Computed values

Task: estimate the PBE result for V$_{\mathrm{Sb}}^{0}$ in gray antimony (Sb) (32-atom supercell, referenced to the pure elements) (remark: doubtful: it includes the strain energy of another functional's geometry).
Answer: formation energy 1.04 eV
Experimentally, Sb (rhombohedral, R-3m) has a vacancy formation energy of 1.4 eV.